Simulation summary

| formula | case | functional | remark | piezoelectric constant d33,f of a clamped film (along its normal) [pm/V] |
|---|---|---|---|---|
| wurtzite Al0.67Sc0.33N with B on 8.33% of the cation sites | (0001) film at -2% biaxial strain, one quasi-random Al28Sc16B4N48 cell, single domain | DFT-LDA | the same calculation in r2SCAN+rVV10 missed its lab check | 7.63 |
| Pca2₁ HfO2 with 12.5% Gd on cation sites, compensated by vacancies on 3.12% of O sites | (111) film at -2% biaxial strain, one quasi-random Hf28Gd4O62 cell, single domain, axis 1 the long one and 3 along the polarization as counted from fluorite | r2SCAN meta-GGA | not checked against measurements | -2.66 |